Computed values

formula & symmetry & case & method & result & experimental value \\
\hline
ZrTi$_3$O$_8$ & C222, no. 21 & N$_{\mathrm{O}}$ (site 2 of 3), 1 out of 24 & PBEsol0 & theoretical HOMO-LUMO gap 3.094 eV; cell spin magnetic moment 1 Bohr magnetons; largest local magnetic moment (spin contribution) 0.621 Bohr magnetons & - \\
Sn$_2$GeSe$_6$ & C2/m, no. 12 & Ge$_{\mathrm{Se}}^{×}$ (next to 1 Ge and 2 Sn), 27-atom host supercell & PBE+D3(BJ) & average outward breathing displacement of the defect's nearest neighbours 0.230 Å; maximum host-atom displacement Δr$_{max}$ 0.789 Å & - \\
body-centered tetragonal ZnO & - & - & PBEsol & theoretical widest gap in the density of states around E$_F$ 0.695 eV; theoretical HOMO-LUMO gap 0.695 eV & ZnO (wurtzite, P63mc): band gap = 3.35 eV (300 K, direct) \\
TiSnSe$_4$ & P2$_1$/m, no. 11 & sheet, 2 layers thick & PBE+D3(BJ) & ⟨d$_{NN}$⟩ 2.590 Å; geometric thickness (center to center of the outermost atoms) 9.307 Å; average interlayer spacing 5.990 Å & - \\
LaAu2Sn & Fm-3m & - & MACE-MPA-0 (machine-learned potential) & cell volume per atom 24.0 Å3/atom & - \\
orthorhombic perovskite BaTiO$_3$ & - & H$_{\mathrm{i}}^{×}$, 30-atom simulation cell, with respect to the elemental phases & PBE & formation enthalpy 1.17 eV & - \\
rock-salt LaSb & Fm$\bar{3}$m, no. 225 & (001) slab, d$_{slab}$ = 6.5 Å & r²SCAN+D4 & theoretical E$_g$^dir 0.193 eV & - \\
ScZnInO$_4$ & R3m, no. 160 & (11$\bar{2}$0) slab, d$_{slab}$ = 8.5 Å & r2SCAN & ionization potential 5.57 eV & - \\
AgPAsI & Pmm2, no. 25 & - & PBE+D3(BJ) & density of states N(E) averaged over approximately E$_F$ ± 0.2 eV 0.370 states/eV per atom; Fermi-surface average of v$_F$ 7.039 10⁵ m/s & - \\
2H-MoS$_2$ & P6$_3$/mmc, no. 194 & Li$_{\mathrm{i}}^{×}$, 24-atom host supercell & rev-vdW-DF2 & maximum host-atom displacement Δr$_{max}$ 0.939 Å & - \\
AuCuSn$_2$ & Pnnm, no. 58 & (001) slab, d$_{slab}$ = 8.8 Å & PBE & workfunction 4.42 eV & - \\
ZrMo$_3$Te$_8$ & Pm, no. 6 & - & PBEsol & density of states N(E) averaged over approximately E$_F$ ± 0.4 eV 0.530 states/eV per atom & - \\